Simulation summary

crystal & symmetry & case & method & remark & result \\
\hline
silicon-rich hydrogenated amorphous silicon nitride (SiN:H) with 13% H (modelled as Si52N56H16) & - & reaction Si-H + NH3 → Si-NH2 + H2 of one molecule with one Si-H bond, at one 1.49 Å bond picked as typical, with the attacked Si bonded to 1 H, 2 N and 1 Si, and the leaving H to 1 Si, before the molecule comes & r2SCAN+rVV10 & the glass is a bond-switching model & Bader charge of the attacked Si 2.26 e; Bader charge of the leaving H -0.66 e \\
MgO & Fm-3m & cobalt atom occupying a magnesium lattice site (Co_Mg), net spin 3 μB at charge 0 and 2 μB at charge -1 & HSE06 & such values missed their lab check & relaxation energy (charge 0, from the geometry of charge -1) 1.22 eV; Huang Rhys factor (charge 0, from the geometry of charge -1) 16; effective phonon energy (charge 0, along the 0/-1 configuration coordinate) 72 meV; relaxation energy (charge -1, from the geometry of charge 0) 1.21 eV; Huang Rhys factor (charge -1, from the geometry of charge 0) 16; effective phonon energy (charge -1, along the 0/-1 configuration coordinate) 72 meV \\
elementary step *SiBr2Cl → *SiBrCl + *Br on the Si/Ti-terminated (131) facet of TiSi2 (C54 structure, a < b < c) & - & - & r2SCAN+rVV10//rev-vdW-DF2 & not checked against measurements & reaction energy (each species adsorbed separately) -1.37 eV \\
vacant O site near the boundary between HfO2 and GaN(0001) & - & 1.9 Å into the amorphous HfO2 from interface 2, the N face, (000-1), of GaN against HfO2, at a site bonded to 2 Hf & HSE06 & one site in one model & net spin moment (charge state -1) 1 μB; shortest distance across the vacancy, Hf-Hf (charge state -1) 2.96 Å; largest Hirshfeld spin of one atom, on Hf (charge state -1) 0.38 μB \\